Calculated properties

DFT (r2SCAN) predicts that H bound to the O vacancy in tetragonal IrO₂ [P4₂/mnm] (H next to 3 Ir and 1 O) (remark: rough, from a coarse k-mesh) has an Ω_rel of -2.2 Å³.
DFT (r2SCAN) predicts that a Si–vacancy defect pair (Si_Ga–V_Ga) in CuAu-type In₀.₅Ga₀.₅As (an ordered alloy, in its lowest form at each charge) (remark: not checked against measurements) has a relaxation volume at charge -1, Fermi level at the top of the valence band of -17.6 Å³, a relaxation volume for q = -1, EF at the CBM of -33.0 Å³, a slope of defect formation energy vs. (001) biaxial tensile strain, charge state -1, Fermi level at VBM of 50 meV/%, a minimum strain derivative of the defect formation energy over orientations, uniaxial tension along [100] of the tetragonal cell, charge state -1, Fermi level at the VBM of 23 meV/% and a maximum strain derivative of the defect formation energy over orientations, uniaxial tension along [100] of the tetragonal cell, charge state -1, Fermi level at the VBM of 26 meV/%.
hybrid DFT (HSE06) predicts that a native Ga interstitial in zincblende GaP [F4̄3m] (in its lowest form at each charge) (remark: not checked against measurements) has a relaxation volume at charge +3, Fermi level at the top of the valence band of 24.6 Å³, a relaxation volume for q = +3, EF at the CBM of 15.0 Å³, a slope of defect formation energy vs. (001) biaxial tensile strain, charge state +3, Fermi level at VBM of -154 meV/% and a first derivative of the defect formation energy with respect to tensile strain, [110] uniaxial stress, q = +3, Fermi level pinned at the top of the valence band of -75 meV/%.
DD-r2SCAN predicts that B on Si's site next to interstitial H in 4H-SiC [P63mc] (in its lowest form at each charge) (remark: not checked against measurements) has a V_rel (q = 0) of -1.3 Å³, a strain derivative of the formation energy in charge state 0 under tensile biaxial strain in the (001) plane of 182 meV/% and a ∂E_form/∂ε for [100] uniaxial loading with free lateral relaxation, tensile strain positive, charge 0 of 73 meV/%.
DFT (r2SCAN) predicts that a B–H defect pair (B_Al–Hᵢ) in 2H-AlN (in its lowest form at each charge) (remark: not checked against measurements) has a relaxation volume at charge -1, Fermi level at the top of the valence band of -1.8 Å³, a relaxation volume for q = -1, EF at the CBM of -8.5 Å³, a slope of defect formation energy vs. (001) biaxial tensile strain, charge state -1, Fermi level at VBM of -91 meV/%, a rate of change of the formation energy with uniaxial-stress tensile strain along [100], q = -1, Fermi energy at the valence band edge, lowest value over orientations of -65 meV/% and a formation energy change per unit tensile strain under [100] uniaxial stress, highest value over orientations, q = -1, EF at the valence band maximum of 33 meV/%.
DFT (r2SCAN) predicts that a native W interstitial in hexagonal WAl₅ [P6₃22] (remark: a host atom left its site as it relaxed; may depend on the cell's size) has a relaxation volume in a 216-site supercell of 26.9 Å³ and a minimum interatomic distance between the defect atom and Al of 2.35 Å.
DFT (r2SCAN) gives a H–H defect pair (Hᵢ–Hᵢ) in zincblende InP [F4̄3m] (in its lowest form at each charge) (remark: the pair may not be bound) a relaxation volume at charge +2, Fermi level at the top of the valence band of 29.2 Å³, a relaxation volume for q = +2, EF at the CBM of 56.6 Å³, a lowest (most negative or least positive) strain derivative of the formation energy among defect orientations, (001) biaxial tension, charge state +2, Fermi level at the valence band maximum of -125 meV/%, a maximum dE_f/dε over defect orientations for biaxial tensile strain in the (001) plane, q = +2, EF at the VBM of -94 meV/%, a rate of change of the formation energy with uniaxial-stress tensile strain along [110], q = +2, Fermi energy at the valence band edge, lowest value over orientations of -82 meV/% and a formation energy change per unit tensile strain under [110] uniaxial stress, highest value over orientations, q = +2, EF at the valence band maximum of -38 meV/%.
hybrid DFT (HSE06) gives a B–F defect pair (B_Ga–Fᵢ) in α-GaN (in its lowest form at each charge) (remark: not checked against measurements) a V_rel (q = 0) of 0.7 Å³, a strain derivative of the formation energy in charge state 0 under tensile biaxial strain in the (001) plane of -108 meV/%, a strain derivative of the defect formation energy for uniaxial stress along [100] (tensile strain positive), charge state 0, minimum over defect orientations of -106 meV/% and a strain derivative of the defect formation energy for uniaxial stress along [100] (tensile strain positive), charge state 0, maximum over defect orientations of 103 meV/%.
DFT (r2SCAN) predicts that a Co atom occupying a Si lattice site in zincblende Si₀.₅Ge₀.₅ (an ordered alloy, in its lowest form at each charge) (remark: not checked against measurements) has a relaxation volume at charge -2, Fermi level at the top of the valence band of -0.6 Å³, a relaxation volume for q = -2, EF at the CBM of 5.0 Å³, a slope of defect formation energy vs. (001) biaxial tensile strain, charge state -2, Fermi level at VBM of 4 meV/% and a first derivative of the defect formation energy with respect to tensile strain, [110] uniaxial stress, q = -2, Fermi level pinned at the top of the valence band of 2 meV/%.
DFT (PBEsol) gives a La–vacancy defect pair (La_In–V_In) in bixbyite In₂O₃ [Ia3̄] (in the lowest form on its migration path) (remark: a rival form or path lies close; not checked against measurements) a relaxation volume at charge -3, Fermi level at the top of the valence band of 18.5 Å³ and a relaxation volume for q = -3, EF at the CBM of 2.6 Å³.
DD-r2SCAN gives a vacancy–vacancy defect pair (V_N–V_Si) in sinoite (Si₂N₂O) (in its lowest form at each charge) (remark: not checked against measurements) a relaxation volume at charge +1, Fermi level at the top of the valence band of -17.2 Å³ and a relaxation volume for q = +1, EF at the CBM of -7.0 Å³.
DFT (PBEsol) gives Ga on a lattice site in α-Ti (remark: this method missed its lab check) an Ω_rel of -3.4 Å³, a biaxial strain coefficient of the formation energy, (001) plane, tensile strain positive of 42 meV/% and a strain derivative of the defect formation energy under uniaxial tension along [100] of 12 meV/%.
DFT (PBEsol) gives a Cl atom occupying a N lattice site in rocksalt TiN [Fm3̄m] (remark: not checked against measurements) an Ω_rel of 11.2 Å³, a biaxial strain coefficient of the formation energy, (001) plane, tensile strain positive of -336 meV/% and a strain derivative of the defect formation energy under uniaxial tension along [100] of -140 meV/%.
hybrid DFT (HSE06) gives F on O's site next to a vacancy of La in hexagonal La2O3 [P-3m1] (in its lowest form at each charge) (remark: an unsure charge correction; not checked against measurements) a relaxation volume at charge -4, Fermi level at the top of the valence band of 15.1 Å³ and a relaxation volume for q = -4, EF at the CBM of 11.7 Å³.
DFT (r2SCAN) gives an O–O defect pair (Oᵢ–Oᵢ) in orthorhombic HfO₂ [Pca2₁] (in its lowest form at each charge) (remark: not checked against measurements) a V_rel (q = 0) of 12.8 Å³, a strain derivative of the formation energy in charge state 0 under tensile biaxial strain in the (001) plane of -123 meV/% and a ∂E_form/∂ε for [100] uniaxial loading with free lateral relaxation, tensile strain positive, charge 0 of -65 meV/%.
DD-r2SCAN predicts that an Al–vacancy defect pair (Al_C–V_C) in cubic diamond (C) (in its lowest form at each charge) has a V_rel (q = 0) of 4.9 Å³, a lowest (most negative or least positive) strain derivative of the formation energy among defect orientations, (001) biaxial tension, q = 0 of -316 meV/%, a max. slope of formation energy vs. (001) biaxial tensile strain across orientational variants of the defect, charge 0 of -226 meV/%, a strain derivative of the defect formation energy for uniaxial stress along [110] (tensile strain positive), charge state 0, minimum over defect orientations of -272 meV/% and a strain derivative of the defect formation energy for uniaxial stress along [110] (tensile strain positive), charge state 0, maximum over defect orientations of -22 meV/%.